Calculated properties

crystal & symmetry & system & theory & remark & result \\
\hline
low-density non-crystalline InGaZnO$_{4}$ (mass density 5.53 g/cm³) & - & O atom (bonded to 1 In, 1 Ga and 2 Zn; 2.70 Å from the defect) at an O vacancy holding one H (charge -1; as H on metal; the missing O was bonded to 3 In and 1 Zn; nearest metals Zn at 2.1 Å, In at 2.3 Å, In at 2.5 Å, In at 2.5 Å and In at 2.8 Å) & HSE06 on r2SCAN geometries & such values missed their lab check; a learned potential made the glass; it may ionize in a larger cell; metals trap two of the electrons, and in HSE06 such forms are almost never as stable as charge +1 & quadrupole coupling C_Q of ¹⁷O 2.35 MHz \\
monoclinic hafnium(IV) oxide & P2$_{1}$/c & complex formed by tungsten at the hafnium position and sulfur at the oxygen position, charge +1, spin 1/2, on the O site with 4 Hf at a mean 2.20 Å, about C1 symmetry, nucleus: S with 1 W at 2.27 Å and 3 Hf at 2.44 to 2.50 Å, part of the defect, 2.27 Å from the atom with the most spin & DD-PBE0 on HSE06 geometries & the isotropic part lacks core polarization & isotropic ³³S hyperfine coupling a -7.39 MHz; axial ³³S hyperfine coupling b (A∥ = a + 2b) 2.90 MHz \\
N-covered Ir(100) at a coverage of 13.6 N atoms/nm², starting from the clean surface & - & reaction N(g) → N(surface), 1.18 nm² supercell & RPBE//r2SCAN+rVV10 & r2SCAN+rVV10 missed its lab check; a rebuilt layer, which a real surface needn't reach & mean reaction energy (from zero up to this coverage) -4.23 eV \\
zirconium(IV) carbide (ZrC) & Fm-3m & V_Zr–O complex, O with 5 Zr in its coordination shell, host C pushed out of the lattice sites, energy to create the vacancy included, O supplied by O$_{2}$ gas, Zr removed to a pure Zr reservoir & PBEsol on rescaled r2SCAN geometries & not checked against measurements & solution energy (without zero-point energy) 2.35 eV; solution energy (with zero-point energy from r2SCAN) 2.37 eV \\
added boron atom in amorphous WN & - & in one cell, at the most stable site, with nearby atoms N 1.45, N 1.47, N 1.48, W 2.50, W 2.69, W 2.82, W 2.92 Å away, without zero-point energy & RPBE on rescaled r2SCAN geometries & not checked against measurements; a most stable site has a host atom moved to another place, and a lower one may have been missed; a learned potential made the glass & solution energy at the most stable site (per atom, from α-rhombohedral B) -1.39 eV \\
amorphous indium-gallium oxide (1:5 In:Ga) & - & O atom (bonded to 3 Ga; 3.89 Å from the defect) at interstitial H (charge -1; as H on metal; nearest metals Ga at 1.6 Å, Ga at 2.9 Å, In at 3.4 Å, In at 3.4 Å and Ga at 3.5 Å) & LAK on r2SCAN geometries & such values missed their lab check; a learned potential made the glass; usually not the lowest form at this charge & quadrupole coupling C_Q of ¹⁷O 4.91 MHz \\
near-interface Ga vacancy, Si$_{3}$N$_{4}$ on the polar faces of Al$_{0.25}$Ga$_{0.75}$N & - & depth 0.7 Å into Al$_{0.25}$Ga$_{0.75}$N from interface 1 (metal-face Al$_{0.25}$Ga$_{0.75}$N(0001)/Si$_{3}$N$_{4}$ interface), bonded to 4 N & HSE06 & one site in one model & net spin moment (charge state 0) 3 μB; shortest distance across the vacancy, N-N (charge state 0) 3.16 Å; largest Hirshfeld spin of one atom, on N (charge state 0) 0.79 μB \\
hafnium zirconate (HfZrO$_{4}$) & Pc & complex formed by gallium at the hafnium position and fluorine at the oxygen position, polar orthorhombic phase, Hf and Zr in alternate (001) planes, charge +1, spin 1/2, on the O site with 2 Hf and 1 Zr at a mean 2.11 Å, about C1 symmetry, nucleus: Zr with 7 O at 2.02 to 2.37 Å, 2.37 Å from the atom with the most spin & HSE06 & a lower, rearranged state exists; the isotropic part lacks core polarization & axial ⁹¹Zr hyperfine coupling b (A∥ = a + 2b) 0.33 MHz \\
Ru(0001), with a quarter layer of O in hcp hollows (2×2) & - & band of the symmetric Ru-F stretch of F bonded to two Ru (one mode per cell) at the reacting site after the step WF6 → WF5* + F*, 1.0 nm² cell & PBEsol & such values missed their lab check in r2SCAN+rVV10; the product may have lower forms & harmonic wavenumber 415 cm-1 \\
gaseous SiF3(OiPr) & - & name: trifluoro(isopropoxy)silane & G0W0@ωB97X-D3(BJ)//ωB97X-D3(BJ) & - & binding energy of occupied level 1 (counted from the highest, with levels of like energy grouped) 11.8 eV; binding energy of occupied level 2 (counted from the highest, with levels of like energy grouped) 12.3 eV; binding energy of occupied level 3 (counted from the highest, with levels of like energy grouped) 13.6 eV; binding energy of occupied level 4 (counted from the highest, with levels of like energy grouped) 14.1 eV; binding energy of occupied level 5 (counted from the highest, with levels of like energy grouped) 14.2 eV; binding energy of occupied level 6 (counted from the highest, with levels of like energy grouped) 14.4 eV \\
zircon-type ZrSiO$_{4}$ & - & phosphorus at the silicon position, charge -1, Cs symmetry, atom: the defect's P, with 3 O and 1 Si as neighbours & HSE06 at r2SCAN's lattice & - & single-atom (Einstein) wavenumber (stiffest axis, with all other atoms held) 737 cm-1 \\
reaction of In(CH$_{3}$)$_{3}$ with Si$_{2}$Cl$_{6}$ to form In(SiCl$_{3}$)(CH$_{3}$)$_{2}$ and SiCl$_{3}$CH$_{3}$ in the gas phase & - & - & ωB97X-D3(BJ) & - & transition-state entropy at 298 K and 1 bar (relative to the separated reactants, singlet path, step 2 of 2) -206.8 J/(mol K); zero-point contribution to the transition-state enthalpy (relative to the separated reactants, singlet path, step 2 of 2) 10.0 kJ/mol \\
Ge–O bond cleavage in Ge(OH)$_{3}$-OSiH$_{3}$ (a cluster model of SiGe oxide) by HF in aqueous solution & - & 4 added explicit waters, c(etchant) = 1 mol/L, along the associative path & LC-ωPBE-D3(BJ)/SMD//B3LYP-D4 & this method missed its lab check; the change with temperature is unreliable & log10 of the Eyring rate per bond in s⁻¹ (80 °C, 1 mol/L of etchant) 4.5 \\
unpassivated Ta(110) surface & - & reaction OH* → O* + H* (ligand's decomposition on a metal; following H2O → OH* + H), 1.23 nm² supercell & r2SCAN+rVV10 & not checked against measurements & activation barrier 0.75 eV; reverse barrier 2.41 eV \\
surface reaction Si$_{2}$Cl$_{6}$* → SiCl$_{2}$SiCl$_{3}$* + Cl* over CoSi(100) (Co/Si termination) at an iPr-amd coverage of 1.3 per nm² & - & 1.56 nm² cell, iPr-amd: N,N'-diisopropylacetamidinate & r2SCAN+rVV10//rev-vdW-DF2 & the same calculation in rev-vdW-DF2 missed its lab check on clean surfaces' barriers; the slab's lower magnetic state isn't used; the clean surface's cell may differ in width & energy of the transition state less that on the clean surface, both relative to the gas 0.26 eV \\
A-type lanthanum sesquioxide & - & zinc at the lanthanum position, charge +1, spin 1, about Cs symmetry, nucleus: O with 5 La at 2.70 to 2.78 Å and 4 O at 2.95 to 3.11 Å, with the most spin, mean of 2 alike & HSE06 & a lower, rearranged state exists & isotropic ¹⁷O hyperfine coupling a -19.8 MHz; axial ¹⁷O hyperfine coupling b (A∥ = a + 2b) -62.7 MHz; quadrupole coupling eQVzz/h of ¹⁷O -15.9 MHz; field-gradient asymmetry η 0.02; net spin on the atom (in its Voronoi cell) 0.887 electrons; net s spin on the atom (in its PAW sphere) 0.012 electrons \\
clean InAs(111)B-2×2 & - & reaction Ga(C2H5)3(g) → Ga(C2H5)2* + C2H5* (dissociative adsorption) at two atoms of one trimer (bare As and bare As), 1.92 nm² cell & r2SCAN+rVV10 & other bonds change too & zero-point correction to the reaction energy (from the separated reactants to the product) 0.04 eV \\
Sc substituting for one Ta atom at a depth of 0.8 Å in Si-terminated TaSi$_{2}$(10-12) & - & - & rev-vdW-DF2 & - & height of Sc above the clean surface's top atoms -0.45 Å; displacement of Sc from the lattice site 0.34 Å; distance from Sc to the nearest Si 2.67 Å; distance from Sc to the nearest Ta 3.27 Å; Bader charge of Sc 1.35 e; largest displacement of a host atom 0.23 Å \\
reaction CH3OH* → CH3* + OH* on Mo(110) precovered with 1.1 PhMe per nm² & - & supercell area of 1.75 nm² & rev-vdW-DF2 & not checked against measurements & reaction energy (each species adsorbed separately) -1.97 eV \\
a-HfO$_{2}$-coated WSe$_{2}$ monolayer & - & O atom (bonded to 3 Hf at 2.07 to 2.19 Å; 4.1 Å from the defect's centre; 3.0 Å into the amorphous HfO2 from the interface) at an O vacancy (charge +2; 1.5 Å into the amorphous HfO2 from the interface) in a stack & HSE06 on HSE06+D3(BJ) geometries & one small model of the interface; includes a wider rearrangement of the stack & intrinsic-atomic-orbital (IAO) charge of O (ground state) -0.81 e \\
H-terminated Ge(111) & - & reaction CH3(g) + H* → CH4(g) (abstraction by a radical) at a surface Ge atom, 1.25 nm² supercell & RPBE//r2SCAN+rVV10 & not checked against measurements; its electronic state is in doubt & reaction energy (from the separated reactants to the adsorbed products, before desorption) -1.65 eV; desorption energy of the gaseous product -0.06 eV \\
pristine rutile SnO$_{2}$(110) & - & etch step CCl4(g) → CCl3 (near the surface, with no covalent bond to it) + Cl (on 1 Sn), where the CCl3 is held as a cation (CCl4 breaking its C-Cl bond), cell area 1.29 nm² & RPBE//r2SCAN+rVV10 & not checked against measurements; sensitive to the slab's thickness; the product is barely a minimum & reaction energy (from the separated reactants to the product) 0.60 eV \\
polar orthorhombic Hf$_{0.5}$Zr$_{0.5}$O$_{2}$ (space group 29) with cation-site Sc at 12.5% and compensating O vacancies on 3.12% of the O sublattice & - & film orientation (111), biaxial strain +2%, one Hf$_{14}$Zr$_{14}$Sc$_{4}$O$_{62}$ SQS, switching path: uniform, via Pbcm, oxygen through the cation planes & LDA & the same calculation in r2SCAN+rVV10 missed its lab check; the polar phase is strongly distorted; real films switch at far lower fields & intrinsic coercive field from the path's steepest slope (forward) 24.4 MV/cm; intrinsic coercive field from the path's steepest slope (backward) 15.6 MV/cm \\
O on N's site with added H near the interface of pseudomorphic Al0.25Ga0.75N on GaN(0001) & - & 3.4 Å into the Al0.25Ga0.75N from interface 1, the Ga face, (0001), of GaN against Al0.25Ga0.75N & HISS & one site in one model; its depth differs with its charge; not checked against measurements & binding energy (positive if bound) relative to a free H atom (Fermi level at the VBM of GaN) 3.21 eV; binding energy (positive if bound) relative to a free H atom (Fermi level at mid-gap of GaN) 1.18 eV \\
O vacancy near the a-Al$_{2}$O$_{3}$/SnO(001) interface & - & 1.7 Å into the amorphous Al2O3 from interface 1, total charge +1, reaction: H in the O vacancy → the vacancy + H on a nearby anion & r2SCAN+rVV10 + harmonic transition-state theory & one path at one site in one model; only H's modes are counted; no tunnelling; not checked against measurements & kinetic isotope effect on the forward rate, hydrogen over deuterium (at 125 °C) 1.8; kinetic isotope effect on the forward rate, hydrogen over deuterium (at 400 °C) 1.6 \\
SnSSe (S-Sn-Se from the bottom) on GaSe bilayer in AbbA CaB stacking & - & sites labeled bottom to top, uppercase for anions and lowercase for cations, strained to the same lattice parameter & HSE06 on r2SCAN+rVV10 geometries & not checked against measurements & valence band maximum relative to the vacuum above (at 0.21 of the way from Γ to K) -5.956 eV; share of the valence band maximum on layer 1 from the bottom 92 %; share of the valence band maximum on layer 2 from the bottom 8 %; conduction band minimum relative to the vacuum above (at M) -4.914 eV; share of the conduction band minimum on layer 1 from the bottom 1 %; share of the conduction band minimum on layer 2 from the bottom 99 % \\
bare Ge(001)-(2×1) surface, biaxial strain −3.0% & - & neutral Pb atom on Ge's site, 1.20 nm² supercell & RPBE//r2SCAN+rVV10 & r2SCAN+rVV10 missed its lab check; includes a rearrangement of the surface & segregation energy from the ninth atomic layer to the second atomic layer (negative if favourable) -0.69 eV; segregation energy from the ninth atomic layer to the third atomic layer (under a dimer row) (negative if favourable) -0.41 eV; segregation energy from the ninth atomic layer to the fourth atomic layer (under a dimer row) (negative if favourable) -0.15 eV \\
Si-doped BAs (F-43m, 5.7×10²⁰ cm⁻³, 1.56% of B sites substituted) & - & periodically repeated neutral dopants, lattice constants fixed at the undoped r2SCAN values, no SOC & TASK on r2SCAN geometries & not checked against measurements & dopant scattering potential for electrons (rms matrix element times cell volume, between states 0.66 Å⁻¹ apart and 0.01 eV from the band edge) 30 eV Å³ \\
H-elimination step cyclo[CH(CH$_{3}$)CH$_{2}$N(CH$_{3}$)$_{2}$SiHO]* → cyclo[CH(CH$_{3}$)CH$_{2}$N(CH$_{3}$)$_{2}$SiO]* + H* on an Ni(111) slab & - & - & rev-vdW-DF2 & - & Si-H distance in the transition state (breaking bond) 1.94 Å; magnitude of the transition state's imaginary frequency (rigid slab) 271 cm-1; net Bader charge on the adsorbate in the transition state 0.60 e; zero-point correction to the forward barrier -0.04 eV \\
α-cristobalite SiO$_{2}$(101) with OSiMe3 and OH coverages of 2.4 and 2.4 nm⁻² & - & C atom (in a molecule with no bond to the surface; bonded to H, 2 C and Zr; one of 5 alike) of intact adsorbed ZrCp(NMe2)3, adsorbed at a surface density of 0.61 × 10¹⁴ per cm² & HSE06 ΔSCF on r2SCAN+rVV10 geometries & its lab check passed, but had no case like this; one of several forms of this termination & core-level C 1s binding energy (from the vacuum level of the adsorbate-free surface, calibrated to one measured line) 289.23 eV \\
α-GeSe & Pnma & Sn on Se's site & DD-RSH-CAM & a charge may not be stable & transition level above valence band (+4/+2) 0.19 eV; transition level below conduction band (+4/+2) 1.12 eV \\
initially bare Nb(110), after adsorbing 13.0 F per nm² & - & reaction HF(g) → F(surface) + 1/2 H2(g), 0.92 nm² cell & r2SCAN+rVV10 & this method missed its lab check & mean reaction energy (from zero up to this coverage) -2.33 eV \\